We ran HSE06 on Ru2TiSn (space group #123) and found that its theoretical band gap is 0.00 eV.